rVV10 run on Pt2 Se5 Te3 Ti2 (P3m1), neutral Te self-interstitial, 36-atom simulation cell finished: largest displacement of a host atom = 0.619 Å
PBEsol run on Ge7S2Se2Te3 (Cm), neutral Cu interstitial, 56-atom cell finished: largest displacement of a host atom = 0.239 Å
r2SCAN run on C5 Hf1 Ta5 (C2/m), neutral B interstitial, 33-atom simulation cell finished: largest displacement of a host atom = 0.069 Å
r²SCAN+rVV10 run on NbSnPt2S8 (C2/m), neutral Sn interstitial, 24-atom cell finished: largest displacement of a host atom = 0.568 Å
r2SCAN run on barium hafnium sulfide (Cmcm), neutral Hf self-interstitial, 30-atom simulation cell finished: largest displacement of a host atom = 0.584 Å
r2SCAN run on In2 Ti5 (C2/m), neutral H interstitial, 28-atom simulation cell finished: largest displacement of a host atom = 0.050 Å
r2SCAN run on Hf1 O8 Si1 Sn2 (Immm), neutral Li interstitial, 24-atom simulation cell finished: largest displacement of a host atom = 0.443 Å
r2SCAN run on Ca1 Si3 Zn4 (P4/mmm), neutral Ca self-interstitial, 32-atom simulation cell finished: largest displacement of a host atom = 0.175 Å
r2SCAN run on Ag1 Co4 Hf1 (F-43m), neutral N interstitial, 24-atom simulation cell finished: largest displacement of a host atom = 0.332 Å
r2SCAN run on As4 Cd2 Ge1 Sn1 (I-42m), neutral Cu interstitial, 32-atom simulation cell finished: largest displacement of a host atom = 0.102 Å
r2SCAN run on Br3 Cu1 Rb2 (Pnma), neutral Cu self-interstitial, 48-atom simulation cell finished: largest displacement of a host atom = 0.238 Å
r2SCAN run on O3-NaTiS2 (R-3m), neutral H interstitial, 28-atom cell finished: largest displacement of a host atom = 0.277 Å
r²SCAN+D3(BJ) run on Mo1 S2 Se6 W3 (Cm), neutral Se self-interstitial, 24-atom simulation cell (remark: doubtful: the cells may differ in a second way, such as a distortion that only some of them made, so their differences needn't come from the stated change) finished: largest displacement of a host atom = 1.046 Å
HSE06 run on Cd3 S4 Zn1 (Amm2), neutral Zn self-interstitial, 32-atom simulation cell finished: largest displacement of a host atom = 0.198 Å
r2SCAN run on Pt1 S4 Se3 Y8 (R-3m), neutral B interstitial, 32-atom simulation cell finished: largest displacement of a host atom = 0.297 Å
r2SCAN run on As1 Sb1 Se2 Y4 (P2/m), neutral Y self-interstitial, 32-atom simulation cell finished: largest displacement of a host atom = 0.624 Å